## ZrNbSn (I4/mmm, #139), +3% biaxial strain in the (110) plane, other dimensions held
HSE results
lowest optical-branch frequency at the BZ center (negative for an imaginary mode): 85.12 1/cm

## Cs2Al2As2S (C2/m, #12), at 4 GPa
GGA-PBEsol results
lowest optical-branch frequency at the BZ center (negative for an imaginary mode): 55.22 1/cm

## BaRhIrSn2 (I-4m2)
PET-OMat-S (machine-learned potential) results
lowest optical-branch frequency at the BZ center (negative for an imaginary mode): 68.01 1/cm

## LuO3 (Cmcm), -2% biaxial strain in the (001) plane
GGA-PBEsol results
lowest optical-branch frequency at the BZ center (negative for an imaginary mode): -248.3 1/cm

## Pt2CuZn (P4/mmm, #123)
HSE results
lowest optical-branch frequency at the BZ center (negative for an imaginary mode): 106.9 1/cm

## anti-CdI2-type tantalum hemicarbide, +1.2% shear strain between [11-20] and [1-100]
GGA-PBEsol results
lowest optical-branch frequency at the BZ center (negative for an imaginary mode): 126.7 1/cm

## RbNaMgO2 (C2/c, #15), at 5 GPa
GGA-PBEsol results
lowest optical-branch frequency at the BZ center (negative for an imaginary mode): 66.12 1/cm
mean electronic dielectric constant ε∞: 3.102
polarization-averaged long-wavelength refractive index: 1.761

## MgScZr2 (Pmm2, #25)
GGA-PBEsol results
lowest optical-branch frequency at the BZ center (negative for an imaginary mode): 106.1 1/cm
electron-phonon coupling parameter: 0.525
conduction-electron mean free path at 300 K: 2.909 nm

## CuPd2In (Fm-3m, #225), on the lattice of HfPd2In
PET-OMAD-S (machine-learned potential) results
lowest optical-branch frequency at the BZ center (negative for an imaginary mode): 72.29 1/cm

## Zr3Ga (P63/mmc, #194)
r²SCAN results
lowest optical-branch frequency at the BZ center (negative for an imaginary mode): 87.56 1/cm

## Ga4In2PSb5 (P3m1, #156), -2.4% biaxial strain in the (11-20) plane
GGA-PBEsol results
lowest optical-branch frequency at the BZ center (negative for an imaginary mode): 21.28 1/cm

## Fe3Se (Cmcm, #63)
r²SCAN results
lowest optical-branch frequency at the BZ center (negative for an imaginary mode): 86.01 1/cm

## Ru2GaAl (P4/mmm, #123)
DFT-LDA results
lowest optical-branch frequency at the BZ center (negative for an imaginary mode): 148.2 1/cm

## VGa (Cmcm, #63), -1.5% biaxial strain in the (001) plane
GGA-PBEsol results
lowest optical-branch frequency at the BZ center (negative for an imaginary mode): 57.21 1/cm

## Pd2AuIn (P4/mmm, #123)
HSE results
lowest optical-branch frequency at the BZ center (negative for an imaginary mode): 97.46 1/cm

## Mg2Cd2ZnTe5 (I-4m2, #119)
GGA-PBEsol results
lowest optical-branch frequency at the BZ center (negative for an imaginary mode): 29.43 1/cm

## Zr4Mo4Al3Ga (Amm2, #38), +2.4% biaxial strain in the (001) plane
r²SCAN results
lowest optical-branch frequency at the BZ center (negative for an imaginary mode): 33.01 1/cm

## InGa5Se5S (Cm), at 2 GPa
r2SCAN+D3(BJ) results
lowest optical-branch frequency at the BZ center (negative for an imaginary mode): 55.70 1/cm

## Cd4HgTe5 (R3m, #160)
r²SCAN results
lowest optical-branch frequency at the BZ center (negative for an imaginary mode): 18.03 1/cm
directionally averaged lattice thermal conductivity κL at 300 K: 1.991 W m-1 K-1
phonon thermal conductivity perpendicular to the c-axis at 300 K: 2.213 W m-1 K-1
average κL at 300 K (isotopically pure): 2.010 W m-1 K-1

## AuCuAl2O4 (P-6m2, #187), at 4 GPa
PET-OMAD-S (machine-learned potential) results
lowest optical-branch frequency at the BZ center (negative for an imaginary mode): 70.55 1/cm

## SrBrI (C2/m, #12)
r2SCAN+rVV10 results
lowest optical-branch frequency at the BZ center (negative for an imaginary mode): 24.66 1/cm

## Ti6Al3C2N (Cm), +1.2% biaxial strain in the (010) plane
GGA-PBEsol results
lowest optical-branch frequency at the BZ center (negative for an imaginary mode): 161.1 1/cm

## alpha-yttrium fluorosulfide
GGA-PBEsol results
lowest optical-branch frequency at the BZ center (negative for an imaginary mode): 112.5 1/cm

## Sb2Ga3BP6 (Pmm2, #25)
r²SCAN results
lowest optical-branch frequency at the BZ center (negative for an imaginary mode): -42.62 1/cm

## CdZn3S3Te (P3m1, #156), +1.5% uniaxial strain along [1-100], other dimensions held
GGA-PBEsol results
lowest optical-branch frequency at the BZ center (negative for an imaginary mode): 37.60 1/cm

## Zr3B4 (Immm, #71), on the lattice of Nb3B4
r²SCAN results
lowest optical-branch frequency at the BZ center (negative for an imaginary mode): 208.5 1/cm

## MgCu2SiS4 (Pmn21), -3.6% biaxial strain in the (010) plane
r²SCAN results
lowest optical-branch frequency at the BZ center (negative for an imaginary mode): 55.16 1/cm
mean electronic dielectric constant ε∞: 6.139
polarization-averaged long-wavelength refractive index: 2.478

## HfPt2Ga (P63/mmc, #194), -0.75% biaxial strain in the (11-20) plane
r²SCAN results
lowest optical-branch frequency at the BZ center (negative for an imaginary mode): 61.49 1/cm

## Mg2LaHgP3 (P63/mmc, #194)
CHGNet 0.3.0 (machine-learned potential) results
lowest optical-branch frequency at the BZ center (negative for an imaginary mode): 20.96 1/cm

## Mg3Zn4O7 (R3m)
r²SCAN results
lowest optical-branch frequency at the BZ center (negative for an imaginary mode): 47.61 1/cm
mean electronic dielectric constant ε∞: 3.614
polarization-averaged long-wavelength refractive index: 1.901

## TiAuZnAl (Pmmm, #47)
DFT-LDA results
lowest optical-branch frequency at the BZ center (negative for an imaginary mode): 109.3 1/cm

## Cd3Mg2Te5 (I-4m2, #119)
GGA-PBEsol results
lowest optical-branch frequency at the BZ center (negative for an imaginary mode): 27.93 1/cm
directionally averaged lattice thermal conductivity κL at 300 K: 3.934 W m-1 K-1
phonon thermal conductivity perpendicular to the c-axis at 300 K: 4.353 W m-1 K-1
average κL at 300 K (isotopically pure): 3.997 W m-1 K-1